Relaxed structures from a DFT study of As on Ge's site at the Lomer edge dislocation in Ge (Fd-3m)

They can include metastable forms and reference structures, such as a clean host or a free molecule. Learned potentials proposed many of the starting structures, and made any amorphous part.

The defect in the dipole's cell (AsGe559, charge -1), relaxed in r2SCAN:
560
Lattice="19.962 -20.1924 -2.0262 19.9653 20.1924 1.9898 0 0 16.0607" pbc="T T T"
Ge 30.601 -4.805 -0.05
Ge 33.45 -0.551 -0.051
Ge 20.056 -18.031 -0.016
Ge 22.159 -16.588 -0.02
Ge 18.183 -16.538 -0.011
Ge 20.489 -12.27 -0.018
Ge 24.499 -12.269 -0.023
Ge 16.583 -12.218 -0.015
Ge 12.656 -12.096 -0.012
Ge 14.658 -10.771 -0.013
Ge 18.554 -10.797 -0.016
Ge 22.495 -10.819 -0.021
Ge 26.565 -10.845 -0.025
Ge 8.648 -6.778 -0.008
Ge 12.639 -6.777 -0.011
Ge 16.512 -6.613 -0.013
Ge 20.382 -6.494 -0.017
Ge 24.412 -6.453 -0.021
Ge 28.535 -6.302 -0.038
Ge 32.675 -6.297 -0.043
Ge 10.642 -5.477 -0.01
Ge 6.786 -5.269 -0.008
Ge 14.501 -5.268 -0.012
Ge 18.343 -5.058 -0.017
Ge 22.318 -5.033 -0.022
Ge 26.367 -4.945 -0.032
Ge 34.845 -4.942 -0.044
Ge 9.398 -1.312 -0.009
Ge 11.889 -1.312 -0.01
Ge 5.645 -0.82 -0.004
Ge 15.642 -0.819 -0.015
Ge 1.621 -0.742 0
Ge 19.667 -0.743 -0.017
Ge 23.7 -0.687 -0.019
Ge 37.518 -0.684 -0.036
Ge 27.771 -0.554 -0.042
Ge 30.608 -3.229 1.945
Ge 19.689 -19.442 1.989
Ge 22.337 -15.154 1.988
Ge 18.363 -15.126 1.996
Ge 20.397 -13.693 1.992
Ge 24.426 -13.735 1.985
Ge 16.514 -13.589 1.993
Ge 10.643 -9.435 1.998
Ge 14.657 -9.431 1.995
Ge 18.552 -9.403 1.993
Ge 22.494 -9.368 1.988
Ge 26.566 -9.34 1.982
Ge 30.607 -9.318 1.975
Ge 8.632 -8.109 2
Ge 12.653 -8.108 1.996
Ge 16.58 -7.985 1.994
Ge 20.479 -7.923 1.99
Ge 24.492 -7.919 1.985
Ge 28.574 -7.814 1.975
Ge 10.644 -4.175 1.998
Ge 6.872 -3.907 2
Ge 14.417 -3.906 1.996
Ge 18.164 -3.641 1.99
Ge 22.142 -3.599 1.986
Ge 26.253 -3.49 1.981
Ge 34.962 -3.49 1.972
Ge 8.872 -2.6 1.998
Ge 12.415 -2.601 1.997
Ge 5.197 -2.219 2.003
Ge 16.091 -2.218 1.992
Ge 20.038 -2.153 1.989
Ge 24.054 -2.107 1.986
Ge 37.161 -2.106 1.969
Ge 28.218 -1.961 1.967
Ge 32.997 -1.96 1.958
Ge 8.278 1.974 2.002
Ge 13.011 1.974 1.996
Ge 4.113 2.116 2.007
Ge 17.175 2.117 1.992
Ge 21.195 2.161 1.989
Ge 25.13 2.228 1.99
Ge 36.087 2.23 1.98
Ge 28.836 2.579 1.967
Ge 32.381 2.579 1.967
Ge 10.644 3.245 1.999
Ge 6.308 3.501 2.002
Ge 14.98 3.501 1.996
Ge 19.092 3.605 1.992
Ge 23.068 3.653 1.993
Ge 26.832 3.889 1.979
Ge 34.383 3.891 1.975
Ge 30.608 4.156 1.973
Ge 8.62 7.833 2
Ge 12.67 7.834 1.997
Ge 16.753 7.923 1.994
Ge 20.763 7.922 1.989
Ge 24.668 7.975 1.984
Ge 28.597 8.096 1.981
Ge 10.644 9.344 1.999
Ge 14.685 9.348 1.996
Ge 18.755 9.373 1.992
Ge 22.697 9.396 1.986
Ge 26.593 9.42 1.984
Ge 30.608 9.421 1.98
Ge 24.741 13.579 1.985
Ge 16.838 13.741 1.996
Ge 20.869 13.698 1.991
Ge 22.908 15.133 1.986
Ge 18.933 15.159 1.989
Ge 20.052 -18.035 3.997
Ge 18.173 -16.55 3.997
Ge 22.155 -16.589 3.994
Ge 20.492 -12.266 3.998
Ge 24.5 -12.267 3.993
Ge 16.581 -12.218 4.001
Ge 12.653 -12.099 4.004
Ge 14.655 -10.773 4.002
Ge 18.553 -10.799 4
Ge 22.498 -10.817 3.996
Ge 26.567 -10.842 3.989
Ge 8.647 -6.777 4.007
Ge 12.64 -6.776 4.003
Ge 16.515 -6.612 4.001
Ge 20.388 -6.493 3.996
Ge 24.422 -6.451 3.991
Ge 28.556 -6.297 3.984
Ge 32.659 -6.297 3.98
Ge 10.642 -5.477 4.005
Ge 6.784 -5.268 4.008
Ge 14.503 -5.268 4.003
Ge 18.349 -5.059 3.998
Ge 22.328 -5.034 3.994
Ge 26.392 -4.952 3.989
Ge 34.822 -4.951 3.98
Ge 30.607 -4.761 3.968
Ge 9.398 -1.312 4.006
Ge 11.89 -1.312 4.005
Ge 5.64 -0.822 4.011
Ge 15.648 -0.82 4
Ge 1.611 -0.745 4.013
Ge 19.678 -0.745 3.998
Ge 23.716 -0.693 3.995
Ge 37.5 -0.691 3.979
Ge 27.821 -0.557 3.986
Ge 33.395 -0.556 3.978
Ge 7.867 0.557 4.009
Ge 13.42 0.557 4.002
Ge 3.766 0.696 4.013
Ge 17.522 0.698 3.998
Ge 21.561 0.751 3.995
Ge 25.591 0.825 3.991
Ge 35.625 0.826 3.98
Ge 29.361 1.304 3.985
Ge 31.855 1.305 3.984
Ge 10.645 4.782 4.007
Ge 6.439 4.963 4.011
Ge 14.851 4.963 4.003
Ge 18.914 5.039 3.999
Ge 22.888 5.065 3.999
Ge 26.748 5.255 3.986
Ge 34.468 5.256 3.981
Ge 30.609 5.461 3.982
Ge 8.594 6.316 4.008
Ge 12.694 6.315 4.005
Ge 16.824 6.458 4.002
Ge 20.854 6.499 4
Ge 24.736 6.602 3.991
Ge 28.612 6.762 3.988
Ge 32.603 6.764 3.984
Ge 18.757 10.826 4
Ge 22.699 10.789 3.995
Ge 26.594 10.759 3.992
Ge 14.686 10.854 4.003
Ge 24.671 12.208 3.992
Ge 16.758 12.275 4
Ge 20.772 12.269 3.996
Ge 12.676 12.38 3.996
Ge 19.111 16.594 3.997
Ge 23.09 16.551 3.994
Ge 21.215 18.039 3.995
Ge 19.689 -19.442 6.004
Ge 22.336 -15.155 6.001
Ge 18.361 -15.129 6.001
Ge 20.396 -13.696 6
Ge 24.425 -13.736 5.998
Ge 16.513 -13.59 6.009
Ge 10.643 -9.435 6.013
Ge 14.658 -9.431 6.009
Ge 18.555 -9.403 6.007
Ge 22.498 -9.366 6.002
Ge 26.569 -9.337 5.997
Ge 30.607 -9.322 5.995
Ge 8.631 -8.109 6.015
Ge 12.654 -8.107 6.011
Ge 16.582 -7.984 6.008
Ge 20.482 -7.921 6.004
Ge 24.497 -7.915 6.001
Ge 28.58 -7.813 5.996
Ge 10.643 -4.175 6.013
Ge 6.871 -3.906 6.015
Ge 14.418 -3.906 6.011
Ge 18.167 -3.641 6.006
Ge 22.148 -3.6 6.002
Ge 26.26 -3.493 5.999
Ge 34.955 -3.492 5.99
Ge 30.608 -3.233 5.994
Ge 8.872 -2.6 6.013
Ge 12.416 -2.602 6.012
Ge 5.194 -2.22 6.018
Ge 16.093 -2.219 6.008
Ge 20.042 -2.153 6.005
Ge 24.061 -2.11 6.003
Ge 37.153 -2.109 5.986
Ge 28.229 -1.966 5.998
Ge 32.985 -1.965 5.991
Ge 8.277 1.974 6.017
Ge 13.013 1.973 6.01
Ge 4.109 2.115 6.021
Ge 17.18 2.116 6.006
Ge 21.199 2.157 6.002
Ge 25.15 2.218 6
Ge 36.064 2.22 5.989
Ge 28.835 2.592 5.995
Ge 32.38 2.591 5.994
Ge 10.644 3.244 6.014
Ge 6.306 3.499 6.017
Ge 14.982 3.5 6.011
Ge 19.096 3.604 6.006
Ge 23.076 3.643 6.003
Ge 26.833 3.898 5.997
Ge 34.381 3.899 5.993
Ge 30.607 4.166 5.995
Ge 8.622 7.837 6.015
Ge 12.668 7.837 6.012
Ge 16.751 7.925 6.01
Ge 20.759 7.927 6.004
Ge 24.67 7.972 6
Ge 28.598 8.092 5.997
Ge 10.645 9.35 6.011
Ge 14.683 9.351 6.01
Ge 18.753 9.376 6.006
Ge 22.698 9.394 6.001
Ge 26.595 9.418 5.999
Ge 30.608 9.42 5.995
Ge 24.738 13.58 5.999
Ge 16.831 13.743 6.008
Ge 20.864 13.699 6.004
Ge 22.903 15.133 6.002
Ge 18.924 15.16 6.004
Ge 20.056 -18.031 8.01
Ge 22.158 -16.589 8.007
Ge 18.182 -16.539 8.007
Ge 20.488 -12.272 8.01
Ge 24.499 -12.269 8.005
Ge 16.582 -12.218 8.016
Ge 12.655 -12.096 8.018
Ge 14.657 -10.772 8.016
Ge 18.554 -10.799 8.014
Ge 22.495 -10.821 8.008
Ge 26.567 -10.844 8.005
Ge 8.647 -6.778 8.022
Ge 12.64 -6.776 8.018
Ge 16.515 -6.612 8.016
Ge 20.388 -6.493 8.011
Ge 24.423 -6.45 8.008
Ge 28.556 -6.297 8.009
Ge 32.659 -6.296 8.006
Ge 10.642 -5.477 8.021
Ge 6.784 -5.268 8.022
Ge 14.503 -5.268 8.018
Ge 18.349 -5.059 8.014
Ge 22.328 -5.034 8.011
Ge 26.392 -4.951 8.009
Ge 34.822 -4.951 8.001
Ge 30.607 -4.76 8.02
Ge 9.398 -1.312 8.021
Ge 11.89 -1.312 8.02
Ge 5.639 -0.821 8.026
Ge 15.648 -0.821 8.015
Ge 1.61 -0.745 8.028
Ge 19.678 -0.746 8.013
Ge 23.716 -0.692 8.01
Ge 37.5 -0.691 7.994
Ge 27.821 -0.557 8.011
Ge 33.395 -0.556 8.004
Ge 7.867 0.556 8.024
Ge 13.42 0.557 8.017
Ge 3.765 0.696 8.028
Ge 17.522 0.697 8.013
Ge 21.56 0.751 8.011
Ge 25.591 0.825 8.01
Ge 35.624 0.826 7.998
Ge 29.361 1.305 8.005
Ge 31.855 1.305 8.004
Ge 10.645 4.781 8.02
Ge 6.439 4.964 8.023
Ge 14.85 4.965 8.017
Ge 18.915 5.037 8.013
Ge 22.888 5.065 8.005
Ge 26.748 5.254 8.009
Ge 34.468 5.256 8.003
Ge 30.608 5.46 8.008
Ge 8.596 6.316 8.021
Ge 12.693 6.318 8.019
Ge 16.826 6.456 8.016
Ge 20.854 6.499 8.008
Ge 24.737 6.601 8.007
Ge 28.612 6.761 8.006
Ge 32.603 6.763 8.002
Ge 18.754 10.826 8.015
Ge 22.697 10.791 8.008
Ge 26.594 10.76 8.006
Ge 14.683 10.856 8.018
Ge 24.67 12.208 8.006
Ge 16.754 12.278 8.016
Ge 20.768 12.272 8.011
Ge 12.671 12.379 8.019
Ge 19.106 16.593 8.013
Ge 23.086 16.551 8.01
Ge 21.21 18.039 8.01
Ge 19.701 -19.441 10.016
Ge 22.336 -15.155 10.016
Ge 18.36 -15.13 10.021
Ge 20.395 -13.696 10.019
Ge 24.425 -13.736 10.013
Ge 16.514 -13.589 10.024
Ge 10.643 -9.435 10.028
Ge 14.657 -9.431 10.024
Ge 18.553 -9.404 10.021
Ge 22.493 -9.37 10.014
Ge 26.566 -9.34 10.011
Ge 30.607 -9.319 10.014
Ge 8.632 -8.109 10.03
Ge 12.653 -8.108 10.026
Ge 16.58 -7.984 10.023
Ge 20.479 -7.923 10.019
Ge 24.491 -7.92 10.013
Ge 28.573 -7.814 10.017
Ge 10.644 -4.175 10.028
Ge 6.872 -3.907 10.03
Ge 14.417 -3.906 10.025
Ge 18.163 -3.641 10.021
Ge 22.142 -3.599 10.018
Ge 26.253 -3.49 10.016
Ge 34.962 -3.489 10.009
Ge 30.607 -3.229 10.044
Ge 8.872 -2.6 10.028
Ge 12.416 -2.602 10.027
Ge 5.197 -2.219 10.033
Ge 16.091 -2.217 10.023
Ge 20.038 -2.153 10.021
Ge 24.053 -2.106 10.02
Ge 37.16 -2.106 10.003
Ge 28.217 -1.96 10.03
Ge 32.996 -1.96 10.024
Ge 8.278 1.974 10.03
Ge 13.011 1.974 10.024
Ge 4.113 2.116 10.034
Ge 17.176 2.117 10.019
Ge 21.195 2.16 10.017
Ge 25.13 2.228 10.01
Ge 36.086 2.229 9.999
Ge 28.836 2.578 10.024
Ge 32.381 2.579 10.022
Ge 10.644 3.244 10.027
Ge 6.308 3.5 10.03
Ge 14.98 3.501 10.023
Ge 19.093 3.603 10.02
Ge 23.068 3.652 10.011
Ge 26.833 3.889 10.015
Ge 34.383 3.891 10.01
Ge 30.608 4.156 10.017
Ge 8.621 7.835 10.029
Ge 12.669 7.837 10.027
Ge 16.752 7.924 10.022
Ge 20.763 7.922 10.017
Ge 24.668 7.974 10.014
Ge 28.596 8.095 10.012
Ge 10.644 9.349 10.03
Ge 14.683 9.35 10.026
Ge 18.755 9.372 10.021
Ge 22.697 9.395 10.015
Ge 26.593 9.419 10.013
Ge 30.608 9.421 10.01
Ge 24.738 13.58 10.014
Ge 16.831 13.743 10.025
Ge 20.864 13.699 10.019
Ge 22.903 15.133 10.017
Ge 18.924 15.16 10.021
Ge 20.056 -18.033 12.027
Ge 22.158 -16.59 12.024
Ge 18.177 -16.547 12.028
Ge 20.489 -12.27 12.027
Ge 24.499 -12.27 12.021
Ge 16.583 -12.217 12.031
Ge 12.656 -12.096 12.034
Ge 14.658 -10.771 12.032
Ge 18.554 -10.797 12.03
Ge 22.496 -10.819 12.023
Ge 26.565 -10.846 12.019
Ge 8.648 -6.778 12.037
Ge 12.639 -6.777 12.033
Ge 16.512 -6.613 12.031
Ge 20.382 -6.495 12.025
Ge 24.412 -6.455 12.018
Ge 28.535 -6.302 12.029
Ge 32.675 -6.299 12.028
Ge 10.642 -5.477 12.036
Ge 6.785 -5.268 12.038
Ge 14.501 -5.268 12.033
Ge 18.343 -5.058 12.03
Ge 22.318 -5.034 12.026
Ge 26.366 -4.946 12.03
Ge 34.845 -4.942 12.024
Ge 30.601 -4.806 12.039
Ge 9.399 -1.312 12.036
Ge 11.89 -1.312 12.035
Ge 5.644 -0.82 12.04
Ge 15.642 -0.819 12.03
Ge 1.622 -0.743 12.042
Ge 19.667 -0.742 12.026
Ge 23.7 -0.688 12.026
Ge 37.517 -0.684 12.008
Ge 27.769 -0.553 12.039
Ge 33.448 -0.552 12.034
Ge 7.87 0.558 12.038
Ge 13.418 0.558 12.032
Ge 3.772 0.698 12.042
Ge 17.516 0.699 12.027
Ge 21.551 0.75 12.024
Ge 25.572 0.837 12.013
Ge 35.646 0.838 12.001
Ge 29.357 1.277 12.03
Ge 31.861 1.278 12.029
Ge 10.644 4.781 12.034
Ge 6.438 4.963 12.039
Ge 14.851 4.963 12.031
Ge 18.915 5.038 12.028
Ge 22.891 5.06 12.024
Ge 26.746 5.255 12.02
Ge 34.47 5.256 12.016
Ge 30.609 5.466 12.018
Ge 8.593 6.315 12.036
Ge 12.694 6.315 12.034
Ge 16.824 6.457 12.03
Ge 20.856 6.496 12.027
Ge 24.735 6.602 12.022
Ge 28.61 6.764 12.019
Ge 32.606 6.765 12.015
Ge 18.757 10.824 12.027
Ge 22.698 10.79 12.022
Ge 26.594 10.76 12.021
Ge 14.686 10.854 12.034
Ge 24.671 12.208 12.021
Ge 16.759 12.275 12.031
Ge 20.771 12.27 12.025
Ge 12.676 12.379 12.042
Ge 19.111 16.594 12.03
Ge 23.09 16.551 12.025
Ge 21.215 18.039 12.026
Ge 19.701 -19.44 14.037
Ge 22.337 -15.156 14.032
Ge 18.361 -15.13 14.036
Ge 20.395 -13.696 14.034
Ge 24.425 -13.736 14.029
Ge 16.515 -13.589 14.039
Ge 10.643 -9.434 14.043
Ge 14.658 -9.43 14.04
Ge 18.554 -9.402 14.037
Ge 22.494 -9.368 14.032
Ge 26.561 -9.344 14.027
Ge 30.607 -9.329 14.025
Ge 8.631 -8.109 14.045
Ge 12.654 -8.107 14.041
Ge 16.581 -7.983 14.039
Ge 20.48 -7.921 14.035
Ge 24.491 -7.916 14.03
Ge 28.572 -7.829 14.026
Ge 10.644 -4.175 14.043
Ge 6.878 -3.907 14.046
Ge 14.41 -3.907 14.041
Ge 18.143 -3.64 14.036
Ge 22.095 -3.599 14.032
Ge 26.137 -3.484 14.03
Ge 35.074 -3.472 14.02
As 30.593 -3.209 14.024
Ge 8.875 -2.6 14.043
Ge 12.413 -2.6 14.043
Ge 5.208 -2.218 14.048
Ge 16.079 -2.218 14.039
Ge 20.009 -2.151 14.035
Ge 23.988 -2.114 14.034
Ge 37.23 -2.109 14.016
Ge 28.082 -1.989 14.029
Ge 33.13 -1.982 14.022
Ge 8.278 1.974 14.046
Ge 13.011 1.974 14.04
Ge 17.177 2.116 14.036
Ge 21.197 2.158 14.033
Ge 25.141 2.221 14.031
Ge 36.077 2.223 14.02
Ge 28.839 2.588 14.026
Ge 32.379 2.587 14.025
Ge 10.643 3.245 14.043
Ge 6.307 3.5 14.047
Ge 14.981 3.501 14.04
Ge 19.093 3.604 14.036
Ge 23.074 3.645 14.033
Ge 26.833 3.892 14.027
Ge 34.383 3.893 14.023
Ge 30.609 4.164 14.025
Ge 8.62 7.834 14.044
Ge 12.669 7.834 14.042
Ge 16.752 7.924 14.038
Ge 20.762 7.923 14.033
Ge 24.668 7.974 14.029
Ge 28.596 8.095 14.027
Ge 10.644 9.343 14.042
Ge 14.685 9.348 14.04
Ge 18.754 9.373 14.036
Ge 22.696 9.396 14.031
Ge 26.593 9.42 14.029
Ge 30.608 9.421 14.025
Ge 24.741 13.58 14.029
Ge 16.839 13.741 14.037
Ge 20.869 13.698 14.033
Ge 22.907 15.133 14.033
Ge 18.933 15.16 14.037
Ge 4.113 2.115 14.051
Ge 13.417 0.558 16.048
Ge 17.516 0.7 16.045
Ge 21.55 0.751 16.043
Ge 25.572 0.837 16.049
Ge 35.647 0.839 16.038
Ge 29.357 1.278 16.022
Ge 31.862 1.278 16.021
Ge 14.851 4.963 16.048
Ge 18.915 5.038 16.044
Ge 22.891 5.061 16.04
Ge 26.747 5.256 16.035
Ge 34.47 5.256 16.03
Ge 30.609 5.466 16.032
Ge 12.694 6.316 16.05
Ge 16.825 6.457 16.046
Ge 20.856 6.496 16.042
Ge 24.736 6.602 16.037
Ge 28.611 6.764 16.035
Ge 32.606 6.765 16.031
Ge 18.757 10.824 16.045
Ge 22.698 10.791 16.039
Ge 26.594 10.76 16.036
Ge 14.69 10.85 16.048
Ge 24.671 12.209 16.037
Ge 16.759 12.277 16.046
Ge 20.77 12.272 16.041
Ge 12.676 12.365 16.05
Ge 19.159 16.593 16.044
Ge 23.109 16.552 16.04
Ge 21.244 18.042 16.041
Ge 7.87 0.558 16.055
Ge 3.772 0.698 16.06
Ge 10.645 4.782 16.051
Ge 6.439 4.963 16.055
Ge 8.594 6.315 16.053
